[r2SCAN-D4//ωB97X-D3(BJ)] gas-phase ion-pair formation e⁻ + ScH(NMe2)2 → ScH(NMe2)⁻ + NMe2⁺ (rearranged) + e⁻ (remark: not checked against measurements): thermochemical threshold energy at 0 K = 9.01 eV
[B2GP-PLYP-D3(BJ)//ωB97X-D3(BJ)] the gas-phase ion-pair formation e⁻ + Se(NMe2)2 → Se(NMe2)⁻ + NMe2⁺ (rearranged) + e⁻ (remark: not checked against measurements): thermochemical threshold energy at 0 K = 6.15 eV